{"compound": "2H-aluminum nitride", "system": "(Mg_Al + Ge_Al) complex, charge +1, spin 1/2, about Cs symmetry, nucleus: Al with 4 N at 1.87 to 1.91 Å, 1.91 Å from the atom with the most spin", "method": "HSE06", "remark": "the isotropic part lacks core polarization", "isotropic component of the aluminum-27 hyperfine interaction [MHz]": -26.9, "axial part b of the aluminum-27 hyperfine interaction (A∥ = A_iso + 2b) [MHz]": 1.16}
{"compound": "ordered Hf0.5Zr0.5O2", "space_group": "Pc", "system": "Y_Hf center, polar orthorhombic phase, Hf and Zr in alternate (001) planes, charge +1, spin 1, about C1 symmetry, nucleus: Zr with 7 O at 2.06 to 2.24 Å, 4.21 Å from the atom with the most spin", "method": "HSE06", "remark": "a lower, rearranged state exists; the defect's images may have set the spin's place; the isotropic part is numerically unsure by about 3 MHz; the isotropic part lacks core polarization", "smallest-magnitude principal value of the ⁹¹Zr hyperfine tensor [MHz]": 6.12, "⁹¹Zr principal hyperfine coupling constant of intermediate magnitude [MHz]": 6.78, "⁹¹Zr hyperfine interaction tensor eigenvalue of greatest magnitude [MHz]": 7.26}
{"compound": "indium zinc oxide (amorphous, 1 In per 5 Zn)", "system": "Zn atom (bonded to 4 O; 2.41 Å from the defect) at an O vacancy (charge +2; the missing O was bonded to 4 Zn; nearest metals Zn at 2.1 Å, Zn at 2.4 Å, Zn at 2.5 Å, Zn at 3.1 Å and Zn at 3.2 Å)", "method": "HSE06 on r2SCAN geometries", "remark": "such values missed their lab check; a learned potential made the glass; includes a lasting rearrangement of the glass", "⁶⁷Zn C_Q [MHz]": 40.9}
{"compound": "α-quartz germania", "space_group": "P3_121", "system": "(H_i + Al_Ge) complex, charge +1, spin 1/2, about C1 symmetry, nucleus: Ge with 4 O at 1.73 to 1.75 Å, 4.02 Å from the atom with the most spin", "method": "HSE06", "remark": "HSE06, which gave the structure, may spread the hole too far; the isotropic part lacks core polarization", "a_iso(⁷³Ge) [MHz]": 3.81, "uniaxial part (A∥ − A_iso)/2 of the Ge-73 hyperfine tensor [MHz]": -0.15}
{"compound": "SiO2/Si(111)", "system": "Si atom (bonded to 4 Si at 2.36 to 2.53 Å; 4.2 Å from the defect's centre; 7.1 Å into the Si from the interface) at interstitial H (charge -1; 8.5 Å into the Si from the interface) in a stack", "method": "HSE06", "remark": "one small model of the interface", "IAO partial charge on Si in the ground state [e]": -0.12}
{"compound": "Cr at the Σ5 (310)[001] symmetric tilt grain boundary in bcc Mo", "system": "substituting for Mo 2.1 Å from the boundary plane, one solute atom per 0.78 nm²", "method": "r2SCAN", "remark": "this method missed its lab check", "E_seg relative to a substitutional site in bulk Mo (negative if bound) [eV]": -0.06}
{"compound": "Nb in place of one W atom 3.1 Å below the Si-terminated tetragonal WSi2(112) surface", "method": "r2SCAN+rVV10 on rescaled rev-vdW-DF2 geometries", "remark": "the same calculation in rev-vdW-DF2 missed its lab check on pure metals", "Nb-for-W substitution energy vs. solid niobium and tungsten [eV]": -0.37, "impurity segregation energy, E(this site) − E(same site type 5.1 Å deep) [eV]": -0.07}
{"compound": "monoclinic hafnia", "system": "(V_O + Lu_Hf) complex, charge 0, spin 1/2, on the O site with 3 Hf at a mean 2.08 Å, about C1 symmetry, nucleus: O with 3 Hf at 2.04 to 2.17 Å, 3.73 Å from the atom with the most spin", "method": "HSE06", "isotropic ¹⁷O HFCC [MHz]": -8.70, "anisotropic part b of the ¹⁷O hyperfine interaction (A∥ = a_iso + 2b) [MHz]": -1.57, "¹⁷O quadrupolar coupling constant C_Q [MHz]": 1.17, "η": 0.68, "Voronoi atomic spin population ρ [electrons]": 0.037, "local s-channel spin population (PAW-sphere projection) [electrons]": 0.001}